r2SCAN predicts that a substitutional C impurity at the O site ($\mathrm{C_{O}}$) in monoclinic HfO$_{2}$ in P2$_{1}$/c (on the O site with 4 Hf neighbours at a mean 2.20 Å, net spin 1 μB at charge +1 and 0 μB at charge 0, in a metastable form at charge +1) (remark: one charge is never the lowest (negative U); the spin is unsure; this method missed its lab check) has an ε(+/0) − E$_{v}$ of 2.09 eV and a donor ionization energy (+/0) of 2.50 eV. DD-RSH-CAM gives a Fe interstitial defect ($\mathrm{Fe_{i}}$) in 4H-SiC in P6$_{3}$mc (remark: a lower state may be missing; less sure for a partly filled d or f shell; this method missed its lab check) an ε(2+/+) − E$_{v}$ of 1.16 eV, an E$_{c}$ − ε(2+/+) of 2.17 eV, an ε(+/-) − E$_{v}$ of 3.11 eV and an E$_{c}$ − ε(+/-) of 0.23 eV. rev-vdW-DF2 gives a single W-for-S substitution in a freestanding 2H-WS$_{2}$ monolayer strained in plane to ε$_{xx}$ = ε$_{yy}$ = +4% (remark: such values missed their lab check) an ε(+/0) − E$_{v}$ of -0.08 eV, a donor ionization energy (+/0) of 1.09 eV, a CTL (+1/0) w.r.t. vacuum of -5.82 eV, an acceptor ionization energy (0/-) of 1.09 eV, an E$_{c}$ − ε(0/-) of -0.09 eV and a CTL (0/-1) w.r.t. vacuum of -4.64 eV.